compound, space group, case, method, remark, result
MgCd2HgTe4, P3m1, -, DFT (PBEsol), without LO-TO splitting, highest optical phonon frequency at Γ 254 cm⁻¹
Mo2TaW2N5, "P3m1, #156", -, MACE-MPA-0 (machine-learned potential), -, formation energy -0.46 eV per atom
MgV2S6, "C2/m, #12", -, DFT-LDA, doubtful: it includes the strain energy of another functional's geometry, formation energy -0.80 eV per atom
hexagonal lithium peroxide, "P63/mmc, #194", "uniaxially strained by -1.5% along [11-20], zero transverse strain", DFT (PBEsol), -, strain energy 1.341 meV per atom; uniaxial stress σ (positive in tension) -2.739 GPa